DFT results

* Nb3S4 (space group Pnnm): r2SCAN+rVV10 bulk modulus 123 GPa
* Ag2InGe (space group F-43m): r2SCAN magnetic moment 0.00 μ_B/atom
* Nb2S5 (space group Pmma): r2SCAN+rVV10 ΔHf -1.06 eV/atom
* Nb4Fe2Ge (space group Cmmm): PBEsol ΔHf -0.26 eV/atom
* Nb2HgZn2Al2Si2 (space group Cmcm): r2SCAN ΔHf -0.30 eV/atom
* Sr2MgIn2N4 (space group C2/m): r2SCAN highest magnetic moment on any atom 0.20 Bohr magnetons, magnetization 0.00 T, energy of the lowest non-ferromagnetic order relative to the ferromagnetic state -212 meV per magnetic atom
* NiCuCd2Zn2 (space group Amm2): r2SCAN+rVV10 ΔHf -0.10 eV/atom
* K2Na3B3 (space group Cmce): r2SCAN volumetric mass density 1.13 g/cc, energy above the lowest-energy combination of other phases 65 meV atom⁻¹, atomisation energy per atom 2.93 eV/atom, N(EF) 0.37 per eV per atom
* ZnPtO2 (space group P-6m2): r2SCAN ΔHf -0.85 eV/atom
* La3MnN5 (space group I4/mcm): r2SCAN bulk modulus 137 GPa
* Ti4AlC3 (space group P63/mmc): r2SCAN magnetic moment 0.00 μ_B/atom
* MgSnSe (space group P4/nmm): r2SCAN+rVV10 ΔHf -0.90 eV/atom
* SrV3In5 (space group P-1): r2SCAN ΔHf -0.17 eV/atom
* Pb3CdTeSe3 (space group Pm-3m): HSE06 computed E_gap 0.00 eV
* Be2SbO3F (space group R3): the RPA on formation and cohesion (on r2SCAN's orbitals) compound formation energy from RPA total energies -2.51 eV/atom, cohesive energy E_coh from ACFDT-RPA 4.97 eV/atom
* Tm2OsTe (space group P63/mmc): PBEsol ΔHf -0.54 eV/atom